Calculated properties

DFT-PBE run on ordered Sb₂Se₀.₅Te₂.₅, freestanding sheet, +1% biaxial strain in its plane finished: lowest zone-centre optic mode frequency (negative when imaginary) = 35.77 cm⁻¹
MACE-MPA-0 (machine-learned potential) run on ordered Rb₀.₅Li₀.₅TaO₃ (R3m, rhombohedral) finished: lowest zone-centre optic mode frequency (negative when imaginary) = 67.52 cm⁻¹
SevenNet-0 (machine-learned potential) run on 4H-Ge finished: lowest zone-centre optic mode frequency (negative when imaginary) = 34.97 cm⁻¹
MACE-MPA-0 (machine-learned potential) run on ordered Zn₀.₅Cd₀.₅Ga₀.₅Al₁.₅O₄ (R3m, rhombohedral), +1.5% biaxial strain in the (0001) plane finished: lowest zone-centre optic mode frequency (negative when imaginary) = 141.3 cm⁻¹
AM05 run on B2 CuPd (Pm-3m), -2% biaxial strain in the (001) plane finished: lowest zone-centre optic mode frequency (negative when imaginary) = 227.3 cm⁻¹
DFT-PBE run on LiMgPdSn-type VMnCoAl finished: lowest zone-centre optic mode frequency (negative when imaginary) = 226.8 cm⁻¹
DFT-PBE run on HfSi (Cmmm) finished: lowest zone-centre optic mode frequency (negative when imaginary) = 88.57 cm⁻¹
DFT-PBE run on ordered Hf₀.₂₅Zr₀.₅Ti₀.₂₅Se₂ (P4̄2m, tetragonal) finished: lowest zone-centre optic mode frequency (negative when imaginary) = -42.62 cm⁻¹